DFT results

- orthorhombic NiCuSb2 [Pmma, orthorhombic], (0 1 1)-oriented surface, spin polarisation off: r²SCAN work function φ 4.6 eV
- chalcopyrite-type zinc silicon phosphide: evGW0 theoretical energy band gap 2.3 eV; vs lab value: band gap 2.07 eV (chalcopyrite)
- tetragonal BiHf3Si3BO16 [P-4m2, tetragonal], (1 0 0)-oriented surface: HSE06, as a correction to r2SCAN+rVV10 HSE06 depth of the valence band maximum below the vacuum level 8.76 eV, HSE06 electron affinity of the most stable surface 6.69 eV
- Sc3Cu5 [P4/mmm]: r²SCAN ΔHf -0.2 eV/atom
- rhombohedral ZnAlSbTe [R3m, rhombohedral]: r2SCAN+rVV10 volumetric mass density 4.94 g/cc, formation energy with respect to competing phases 9 meV/atom, cohesive energy Ec 3.04 eV/atom
- orthorhombic NbCoP [Pnma, orthorhombic], (2 1 0)-oriented surface: r²SCAN surface energy γ 2.0 J/m²
- KGa11O17 [P63/mmc]: r²SCAN magnetic moment per atom 0.0 μB per atom
- monoclinic Co3Al2O6 [C2/m, monoclinic]: r2SCAN+U average volume per atom 10 A^3/atom
- Sr2BeO3 [Cmce]: r2SCAN+rVV10 K0 111 GPa
- Th3Cu3Sb4 [I-43d]: r²SCAN volumetric mass density 9.82 g/cc, formation energy with respect to competing phases 122 meV/atom, cohesive energy Ec 4.63 eV/atom, total density of states (TDOS) at EF 0.82 per eV per atom
- triclinic Pd8AsS7 [P1, triclinic]: r²SCAN shear modulus 25 GPa, Young modulus 70 GPa
- triclinic V6CN [P-1, triclinic], isolated Cu impurity: r²SCAN Cu solution enthalpy 2.04 eV, E_sol(Cu) at the solubility limit 2.04 eV, Cu-induced volume change per dopant atom 0.8 Å3, excess of the dissolution enthalpy at saturation over its element-referenced value 0.00 eV
- triclinic Na3La8CuNb4O24 [P-1, triclinic], (0 1 1)-oriented surface: r²SCAN surface energy γ 1.0 J/m²
- PbIn15Se8S16 [Pm]: HSEsol theoretical energy band gap 1.2 eV
- triclinic Cs5Ba4Nb4O16 [P-1, triclinic]: r2SCAN+rVV10 average volume per atom 24 A^3/atom
- rhombohedral BaSn2Bi [R-3m, rhombohedral], (10-14)-oriented surface: r2SCAN+rVV10 work function φ 3.9 eV
- rhombohedral RbZr4N5 [R-3m, rhombohedral]: r2SCAN+rVV10 shear modulus 100 GPa, Young modulus 252 GPa
- cubic Ac2GaAlO6 [Fm-3m, cubic]: PBEsol volumetric mass density 9.16 g/cc, formation energy with respect to competing phases 1 meV/atom
- trigonal Cu2SiSe3 [P31, trigonal]: HSE06 average volume per atom 21 A^3/atom
- orthorhombic MnIrB [Cmcm, orthorhombic]: r²SCAN average volume per atom 11 A^3/atom
- tetragonal Sm3Si6N11 [P4bm, tetragonal]: r²SCAN K0 159 GPa
- rhombohedral Ir4Cu2Ga9 [R3, rhombohedral], (10-10)-oriented surface: r²SCAN surface energy γ 1.3 J/m²
- monoclinic Ca2BeZn3P4 [C2/m, monoclinic], (1 1 -1)-oriented surface: r²SCAN surface energy γ 0.7 J/m²
- orthorhombic NbNiSi [Pnma, orthorhombic]: r²SCAN volumetric mass density 7.43 g/cc, formation energy with respect to competing phases -48 meV/atom, cohesive energy Ec 5.99 eV/atom, total density of states (TDOS) at EF 0.61 per eV per atom
- orthorhombic Gd2MgHfO6 [Ibca, orthorhombic]: r²SCAN min ω_opt(Γ) 76 cm⁻¹
- monoclinic FeAsO3 [P21/c, monoclinic]: r2SCAN+U K0 22 GPa
- tetragonal molybdenum iron boride [P4/mbm, tetragonal], (1 1 0)-oriented surface: r²SCAN surface energy γ 3.4 J/m²
- rhombohedral LuPaO4 [R-3m, rhombohedral]: HSE06 average volume per atom 13 A^3/atom
- orthorhombic LaNdCu2O2Se2 [Pmma, orthorhombic]: HSE06 average volume per atom 18 A^3/atom
- orthorhombic LaLuS3 [Pnma, orthorhombic]: r²SCAN magnetic moment per atom 0.0 μB per atom
- orthorhombic ordered W0.5Mo0.5S2 [Pnma, orthorhombic], (0 0 1)-oriented surface, against: TiO2: r2SCAN+rVV10 ionisation potential from a semi-local functional 5.40 eV, χ (semilocal DFT) 4.37 eV
- orthorhombic LuHf2Pt3Sn2Bi [Cmc21, orthorhombic]: HSE06 with spin-orbit coupling spin–orbit lowering of the HSE06 gap Eg 0.00 eV